Simulation summary

Crystal, Symmetry, System, Functional, Mean specific surface energy [J/m^2], Average isotropic surface stress (positive = tensile) [N/m]
(1 1 1) Al₂₀UV₂ surface, Fd3̄m, "top layer U, then 3 Al and, on the other side, top layer 3 Al, then 3 Al and 6 Al", r2SCAN meta-GGA, 1.22, 2.0